DFT results

When the (110) face of TiRhAs [F4̄3m] (thickness t = 4.1 Å) is calculated with DFT (LDA), the calculated minimum direct band gap is 0.499 eV.